DFT results

Crystal & Space group & Method & Result \\
\hline
Ca3CoN3 & P63/m & r²SCAN & hole mass (in the ab plane) 8.9 m_e; hole mass (along c) 26 m_e \\
tetragonal Sc₅IrGa₄ & P4/mmm, No. 123 & r²SCAN & reflectance (450 nm) 54 %; reflectance (550 nm) 57 %; reflectance (633 nm) 58 %; reflectance (650 nm) 59 % \\
orthorhombic LaBi₅ & Cmmm, No. 65 & r²SCAN+rVV10 & width of hyperbolic range 0.00 eV; mean interband ε2 from 800 to 2500 nm 66 \\
monoclinic Mg₂Ni₂Ga₃ & C2/m, No. 12 & r²SCAN & width of hyperbolic range 0.00 eV; mean interband ε2 from 800 to 2500 nm 29 \\
FrAg(NO3)2 & C2/m & r²SCAN & electron density of states mass 7.0 m_e; effective density of conduction states at 300 K 4.6e+20 per cm³; distance to the next conduction band 0.00 eV; hole mass 8.7 m_e; hole density of states mass 17 m_e; effective density of valence states at 300 K 1.7e+21 per cm³ \\
Sr3MnN3 & Cmcm & r²SCAN & nearest neighbours (Mn–N) 1.78 Å; nearest neighbours (Sr–N) 2.54 Å \\
monoclinic RbLiAg₂Te₂ & C2/m, No. 12 & r²SCAN+rVV10 & energy of formation -0.70 eV per atom \\
monoclinic HfSeS & P2₁/m, No. 11 & r²SCAN+rVV10 & field gradient Vzz (S) 0.34 ×10²¹ V/m²; field gradient's asymmetry (S) 0.74; quadrupole coupling size (S) 0.573 MHz; highest NQR line (S) 0.312 MHz \\
Ca2Zn2Al3 & C2/m & r²SCAN & field gradient Vzz (Ca) 1.00 ×10²¹ V/m²; field gradient's asymmetry (Ca) 0.66; quadrupole coupling size (Ca) 0.983 MHz; highest NQR line (Ca) 0.201 MHz; field gradient Vzz (Zn) 2.89 ×10²¹ V/m²; field gradient's asymmetry (Zn) 0.31 \\
Ti2MoGa & P4/mmm & r²SCAN & mean Bader charge (Ti) 1.13 e; mean Bader charge (Mo) -1.16 e; mean Bader charge (Ga) -1.09 e \\
tetragonal TiNb₂Al₂ & P4/mbm, No. 127 & r²SCAN & resistivity times mean free path along worst axis 29.2 ×10⁻¹⁶ Ω m² \\
Sc2ZrIn3 & P4/mmm & r²SCAN & mean interband ε2 from 800 to 2500 nm 24 \\
tetragonal CsSnBrCl₂ & I4/mcm, No. 140 & r²SCAN+rVV10 & energy of formation -1.59 eV per atom \\
L12 MnNi₃ & - & r²SCAN & nearest neighbours (Mn–Ni) 2.51 Å \\
monoclinic PdAuF₅ & C2/c, No. 15 & r²SCAN & mean electron mass 1.40 electron masses \\
tetragonal La₂ScAu₄Al₃ & P-4m2, No. 115 & r²SCAN & interband ε2 (3 eV) 8.4; interband ε2 (5 eV) 8.5 \\
rhombohedral RbLi₂YCl₆ & R-3, No. 148 & r²SCAN with spin–orbit coupling & valence spin splitting 0.00 meV; valence spin splitting coefficient α 0.00 eV Å; conduction spin splitting 0.00 meV; conduction spin splitting coefficient α 0.00 eV Å \\
monoclinic C₁₂H₁₅N₇O₂ & P2₁/m, No. 11 & r²SCAN+rVV10 & electron density of states mass 9.2 m_e; effective density of conduction states at 300 K 6.9e+20 per cm³; distance to the next conduction band 0.00 eV; hole mass 6.0 m_e; hole density of states mass 5.5 m_e; effective density of valence states at 300 K 3.3e+20 per cm³ \\
C20H18OS & P21 & r²SCAN+rVV10 shifted to the HSE06 gap & refractive index at 589 nm (along b) 1.80; refractive index at 589 nm (at 52° from a) 1.89; refractive index at 589 nm (at 26° from c) 2.04 \\
tetragonal Na₂AgAsSe₄ & I-4, No. 82 & r²SCAN+rVV10 & volume 25.8 Å³ per atom \\
tetragonal MnCo₂Al₃ & P4/mmm, No. 123 & r²SCAN & elastic constant (C11) 215 GPa; elastic constant (C12) 89.1 GPa; elastic constant (C13) 83.4 GPa; elastic constant (C33) 233 GPa; elastic constant (C44) 145 GPa; elastic constant (C66) 147 GPa \\
rhombohedral PtRhTe₃ & R-3m, No. 166 & r²SCAN+rVV10 & unscreened plasma energy of free electrons 4.67 eV; least unscreened plasma energy over polarisations 3.28 eV; lowest plasmon 18.94 eV; plasmonic quality −ε1/ε2 at 633 nm 0.07; sunlight absorbed by an opaque piece 38 %; daylight through a 10 nm film 22 % \\
tetragonal CaPd₄Ga₈ & I4/mmm, No. 139 & r²SCAN & resistivity times mean free path along worst axis 21.9 ×10⁻¹⁶ Ω m² \\
orthorhombic CrFeB₃ & Cmcm, No. 63 & r²SCAN & log moment slope with log volume 2.10; hydrostatic bulk modulus 240 GPa \\
tetragonal CeNi₂Si₂ & I4/mmm, No. 139 & r²SCAN & plasma frequency 3.51 eV; rms Fermi velocity 3.28 ×10⁵ m/s; resistivity times mean free path 14.9 ×10⁻¹⁶ Ω m²; lowest plasma frequency 3.26 eV; highest plasma frequency 3.97 eV; resistivity times mean free path along best axis 11.8 ×10⁻¹⁶ Ω m² \\
monoclinic LaPt₃Ge₂ & C2/m, No. 12 & r²SCAN & energy of formation -0.92 eV per atom \\
monoclinic C₁₁H₁₂Cl₄CuN₂ & C2/c, No. 15 & HSE & sizes of the largest moments within atomic spheres (Cu) 0.67 μB \\
tetragonal HfPd₄Au₃ & I4/mmm, No. 139 & r²SCAN & bulk modulus 170 GPa \\
orthorhombic MnFe₃B₄ & Pmm2, No. 25 & r²SCAN & mean Bader basin volume (Mn) 8.6 Å³; mean Bader basin volume (Fe) 9.0 Å³; mean Bader basin volume (B) 7.5 Å³ \\
triclinic Ag₅In₄ & P-1, No. 2 & r²SCAN & reflectance (450 nm) 77 %; reflectance (550 nm) 79 %; reflectance (633 nm) 80 %; reflectance (650 nm) 81 % \\
monoclinic La₄CrOS₆ & Cm, No. 8 & r²SCAN & electron density of states mass 1.8 m_e; effective density of conduction states at 300 K 6.2e+19 per cm³; distance to the next conduction band of its spin 0.92 eV; distance to the conduction bottom of the other spin 0.10 eV; hole mass 2.4 m_e; hole density of states mass 1.5 m_e \\
RbRuBrCl6 & P1 & r²SCAN+rVV10 & hole mass (at 9° from [01−1]) 0.95 m_e; hole mass (at 20° from a) 2.6 m_e \\